DFT results

## rhombohedral Cd4CuAuLi2 [No. 160]
RPBE results
near-Fermi-level density of states (DOS, window half-width ≈ 0.2 eV): 0.294 states/eV per atom

## L12 Ir3Nb
DFT (PBE) results
compression modulus: 320 GPa

## CdGeI6, freestanding sheet
WC results
EA: 5.65 eV

## monoclinic BiAuCl4 [No. 12]
PBE+D4 results
conduction-band effective mass: 0.71 m₀

## monoclinic MoSnW2Se4Te4 [No. 8]
DFT-LDA results
remark: doubtful: it includes the strain energy of another functional's geometry
formation energy: -0.19 eV/atom

## Al2Cu [I4/mmm], -2% uniaxial strain along [100]
PET-MAD-S 1.6 (machine-learned potential) results
total energy per atom referenced to zero strain: 2.366 meV per atom
σ (uniaxial, tension positive): -2.772 GPa

## tetragonal NbZr2Hf2N5 [No. 139], ε_biax = +2% in the (110) plane
DFT (PBE) results
cell volume per atom: 12.1 Å³/atom

## NaLiTa2O6 [Cmmm]
TPSS results
remark: doubtful: it includes the strain energy of another functional's geometry
formation energy: -2.63 eV/atom

## rhombohedral TlScSe2 [No. 166], in the unit cell of ErTlSe2
DFT (PBEsol) results
average nearest-neighbor distance: 2.908 angstrom
average nearest-neighbor distance at the 6-coordinate Sc site: 2.778 angstrom

## tetragonal Cd2ZnF2Br4 [No. 139]
DFT-LDA results
cell volume per atom: 28.6 Å³/atom

## Sn4S3Se, freestanding sheet, biaxially strained in plane by +2.25%
HSE06@PBE results
remark: doubtful
EA: 3.14 eV

## tetragonal Al2Ni9Er [No. 123]
DFT (PBE) results
cell volume per atom: 12.1 Å³/atom

## monoclinic GaZn2AgO4 [No. 10], +2.4% uniaxial strain parallel to [001]
HSE06@PBE results
calculated bandgap: 1.84 eV

## tetragonal Cr4ZrN5 [No. 139], in the unit cell of ZrTi4N5
DFT-LDA results
total magnetic moment per atom: 0.76 μB/atom

## hexagonal Ag2La [No. 191]
DFT (r2SCAN) results
near-Fermi-level density of states (DOS, window half-width ≈ 0.2 eV): 0.783 states/eV per atom
avg. Fermi velocity vF: 4.519 10⁵ m/s

## Mg3Ag2Se4 [P-43m]
PET-OMat-S (machine-learned potential) results
isotropic shear modulus μ (Hill approximation): 11.66 GPa
E_Hill: 32.32 GPa
c11: 58.68 GPa
c12: 41.49 GPa
c44: 14.30 GPa
ν (Hill average): 0.386

## Ba4MgZnAs4 [I222], -0.75% biaxial strain in the (001) plane
DFT (PBE) results
cell parameter a: 6.627 angstrom
b: 7.014 angstrom
unit-cell edge length c: 13.66 angstrom
crystallographic density Dx: 4.910 g/cm3
average nearest-neighbor distance: 2.919 angstrom
shortest As nearest-neighbour distance: 2.636 angstrom

## CaCuF4 [I4/mcm], on the lattice of CaFeF4
DFT (PBEsol) results
maximum site-projected spin moment: 0.714 μB

## orthorhombic In4PAs3 [No. 38]
GFN1-xTB (tight binding) results
cell volume per atom: 27.7 Å³/atom

## hexagonal ReW2TaSe8 [No. 187]
PBE+D3(BJ) results
total magnetic moment per atom: 0.04 μB/atom

## GeSi2N4 [R3m], +1.5% uniaxial strain along [0001]
GFN1-xTB (tight binding) results
cell volume per atom: 9.5 Å³/atom

## Pt3NiSi4 [Pm]
PET-OMat-S (machine-learned potential) results
cell volume per atom: 14.5 Å³/atom

## lonsdaleite (C), ε_biax = +1.6% in the (0001) plane
GW (G0W0@PBE) results
calculated minimum direct band gap: 6.379 eV
lab value: unstrained C (diamond, Fd-3m): smallest direct gap 7.3 eV (298 K)

## rhombohedral AlGaPAs [No. 160], ε_biax = +0.5% in the (11-20) plane
DFT (PBEsol) results
cell parameter a: 3.945 angstrom
unit-cell edge length c: 19.37 angstrom
crystallographic density Dx: 3.881 g/cm3
average nearest-neighbor distance: 2.391 angstrom
shortest Ga nearest-neighbour distance: 2.370 angstrom
maximum first-shell Ga–neighbour separation r_max: 2.436 angstrom